Computed values

GaCa4LiAs4 (Cm, #8) / r2SCAN / volume: 24 Å³ per atom
Ba2GeO4 (dibarium germanate) (P21/c, #14), temperature: 300 / Boltzmann equation in the hybrid HSE06 / mean lattice thermal conductivity in HSE06 at 300 K: 1.02 W/(m K) / lattice thermal conductivity in its worst direction at 300 K by the Boltzmann equation in HSE06: 0.85 W/(m K) / ratio of the best direction's lattice thermal conductivity to the worst's at 300 K by the Boltzmann equation in HSE06: 1.52 / mean width of the phonons, as a share of their frequency, at 300 K by the Boltzmann equation in HSE06: 5.39 % / share of the lattice thermal conductivity that is tunnelling between modes at 300 K by the Boltzmann equation in HSE06: 36.43 %
MnCs3O4 (Pnma, #62), temperature: 300 / Boltzmann equation in r2SCAN+U / mean width of the phonons, as a share of their frequency, at 300 K by the Boltzmann equation in r2SCAN+U: 16.8 %
IrPt3NaCs2Te6 (R-3m, #166) / r2SCAN+rVV10 / formation energy: -0.7 eV per atom
BeSiS3 (Pmna, #53) / r2SCAN / magnetic moment: 0.0 μB per atom
ordered K0.5Na0.5Cu3S2 (C2/m, #12), (001) surface plane / r2SCAN+rVV10 / ionization energy: 2.9 eV
GdNdO3 (Pna21, #33) / r2SCAN / shear modulus: 58 GPa / Young's modulus: 153 GPa
GaInZnGeAs4 (I-4, #82), (110) surface plane / r2SCAN (remark: may be polar) / surface energy: 0.7 J/m²